DFT results

HSE06 hybrid DFT gives Sc on Al's site next to interstitial N in wurtzite AlN in P63mc (charge +2, spin 1/2, about Cs symmetry, nucleus: N with 4 Al at 1.83 to 1.91 Å, 2.91 Å from the atom with the most spin, mean of 2 alike) a smallest-magnitude principal value of the ¹⁴N hyperfine tensor of 1.44 MHz, a ¹⁴N A-tensor eigenvalue of intermediate magnitude of 1.46 MHz, a ¹⁴N hyperfine A-tensor eigenvalue with the largest absolute value of 3.44 MHz and a core-polarization contribution to the ¹⁴N isotropic hyperfine coupling constant of -0.49 MHz.
HSE06 hybrid DFT gives a Re substitutional on Ga (Re_Ga) in hexagonal GaN (charge +3, spin 1/2, about Cs symmetry, nucleus: N with 1 Re at 1.88 Å and 3 Ga at 2.08 to 2.09 Å, 1.88 Å from the atom with the most spin) a smallest-magnitude principal value of the ¹⁴N hyperfine tensor of -4.70 MHz, a ¹⁴N A-tensor eigenvalue of intermediate magnitude of -5.53 MHz, a ¹⁴N hyperfine A-tensor eigenvalue with the largest absolute value of 7.36 MHz and a core-polarization contribution to the ¹⁴N isotropic hyperfine coupling constant of -2.50 MHz.